{"compound": "In2SnO", "space_group": "#194", "method": "DFT (LDA)", "average DOS within approximately ±0.2 eV of the Fermi level [states/eV per atom]": 0.349}